an O vacancy with added NH near the interface of amorphous HfO2 on amorphous In2O3, 6.5 Å into the amorphous In2O3 from interface 1 | DFT-HSE06 (remark: one site in one model; the passivant doesn't stay bonded at the defect) | total spin magnetic moment (q = +2): 0.00 Bohr magnetons
Ga adatom on a freestanding GaS monolayer | DFT-HSE06 (remark: such sites, shapes and spins missed their lab check) | total magnetic moment (spin only) in charge state +1: 0.0 Bohr magnetons | total magnetic moment (spin only) in charge state 0: 1 Bohr magnetons | total magnetic moment (spin only) in charge state -1: 0.0 Bohr magnetons
interstitial O near the interface of amorphous Al2O3 on amorphous InGa3Zn2O8, 2.9 Å into the amorphous Al2O3 from interface 2, bonded to 2 O at charge +2, bonded to 3 Al at charge -2 | DFT-HSE06 (remark: one site in one model) | total spin magnetic moment (q = +2): 0.00 Bohr magnetons | distance from the O atom to its nearest bonded neighbour, O, charge state +2: 1.359 Å | IAO partial charge on O (charge state +2): 0.04 e
Si dangling bond with two Ge back bonds and one O back bond near the interface between a HfO2/SiO2 stack and Si0.75Ge0.25(001) strained to the Si lattice constant, 0.4 Å into Si0.75Ge0.25 from interface 4, the lower-side (001) Si0.75Ge0.25–SiO2 interface | DFT-HSE06 (remark: one site in one model) | total spin magnetic moment (q = 0): 1 Bohr magnetons | shortest bond length of the Si atom, to O, charge state 0: 1.636 Å | IAO partial charge on Si (charge state 0): 0.57 e | largest atomic Hirshfeld spin population, on Si, charge state 0: 0.58 Bohr magnetons